PBEsol on HSE06 geometries predicts that a chlorine–tantalum defect pair (Cl_O–Ta_Zr) in baddeleyite (ZrO2) (charge 0, spin 1, on the O site with 3 Zr at a mean 2.09 Å, about C1 symmetry, nucleus: Zr with 7 O at 2.05 to 2.28 Å, 3.19 Å from the atom with the most spin) (remark: hardly checked against measurements for such a metal; the isotropic part is numerically unsure by about 3 MHz; the isotropic part lacks core polarization) has an a_iso(⁹¹Zr) of 3.04 MHz.
DD-PBE0 on HSE06 geometries predicts that a lanthanum–silicon defect pair (La_Hf–Si_Hf) in ordered Hf0.5Zr0.5O2 (Pc) (polar orthorhombic phase, Hf and Zr in alternate (001) planes, charge 0, spin 1/2, about C1 symmetry, nucleus: Zr with 7 O at 2.06 to 2.33 Å, 2.17 Å from the atom with the most spin) (remark: a lower, rearranged state exists; the isotropic part is numerically unsure by about 3 MHz; the isotropic part lacks core polarization) has an a_iso(⁹¹Zr) of -0.13 MHz.